DFT results

| Crystal | System | Theory | Remark | Result |
|---|---|---|---|---|
| the aqueous oxidation of the Si-Si bond of SiH(SiH3)2-SiH3 (a cluster model of silicon) by H2O2 | no further explicit waters, etchant at 1 mol/L, one-step oxidation | ωB97M-V/SMD//B3LYP-D4 | this method missed its lab check | ΔG of the reactant complex vs. separated reactants (25 °C) 24.3 kJ/mol; transition-state Gibbs free energy relative to separated reactants, formation of 2 Si-O bonds with Si-Si and O-O cleavage at 25 °C 159.4 kJ/mol; Gibbs energy ΔG of the post-reactive complex relative to the reactants at infinite separation (25 °C) -463.9 kJ/mol |
| the aqueous cleavage of the Ge-O bond of GeF3-OSi(OH)3 (a cluster model of a silicate of Ge) by HF | 3 further explicit waters, etchant at 1 mol/L, associative path | ωB97M-V/SMD//B3LYP-D4 | this method missed its lab check | ΔG of the reactant complex vs. separated reactants (25 °C) 19.1 kJ/mol; ΔG of the first intermediate (adduct) vs. separated reactants at 25 °C -10.8 kJ/mol; ΔG(TS2, Ge–F formation + H transfer) vs. separated reactants at 25 °C -5.2 kJ/mol; ΔG of the second intermediate vs. separated reactants (adduct, 25 °C) -47.0 kJ/mol; relative free energy ΔG of the adduct INT3 at 25 °C with the separated reactants as reference -55.9 kJ/mol; G_rel of TS4 (Ge-O scission, H transfer, T = 25 °C, isolated reactants as zero) -13.7 kJ/mol |